Crystal	Space group	Case	observed	Method	Theoretical band gap [eV]
Ti6PtIn	Pm-3	at 6 GPa	-	PBEsol+DMFT	0.00
Y2ScIrAl3Sn2	Amm2	in the Y2ScIrGa3Sn2 lattice	-	vdW-DF	0.00
Zn2SeTe	R3m	R3m-ordered, unlike-pair fraction 25%	ZnSe0.5Te0.5 (alloy, F-43m): band gap = 2.3 eV	HSE	1.51
Sn6Pb5Si5	P3m1	-	-	HSE	0.00
Sc3Ga2Al2N7	R3m	+2.4% uniaxial strain along [11-20]	-	r²SCAN	1.06
ZrMg2Ga	I4/mmm	-	-	HSE	0.00
Gd2Cu2AlGa5	Amm2	-	-	HISS	0.00
AlNbF8	Amm2	-	-	HSE	6.36